Q: What does PBEsol+D3(BJ) give for AgAlSSe in Cc?
A: The calculated band gap is 1.54 eV.

Task: estimate the DFT-PBE result for La₂FeGaO₆ in P4/mmm.
Answer: calculated band gap 0.00 eV